HSE06 predicts that a neutral native Pd interstitial (Pd_i) in orthorhombic GaLa5Pd2 [Fmmm] (supercell of 32 atoms) has an average DOS within approximately ±0.4 eV of the Fermi level of 0.783 states/eV per atom.